{"compound": "AlF₃ in amorphous form", "system": "top Al atom (originally bonded to 5 F) carrying 1 CO, 1.39 nm² cell", "method": "r2SCAN+rVV10", "remark": "a state may be metastable; one site of one small amorphous model", "net Bader charge on the Al atom [e]": 2.63, "total Bader charge of the ligands [e]": 0.01, "outward displacement of the Al atom [Å]": 0.11, "shortest Al-surface bond distance, d_min [Å]": 1.78, "residual coordination number of the Al atom to the surface": 3}
{"compound": "clean (2×2)-reconstructed InP(111)A surface", "system": "neutral Al atom on In's site, 1.80 nm² cell", "method": "r2SCAN+rVV10", "Bader partial charge on aluminum in the outermost atomic layer [e]": 2.04, "Bader charge of the Al atom in the third atomic layer [e]": 2.18, "QTAIM charge of the Al atom in the fifth atomic layer [e]": 2.19}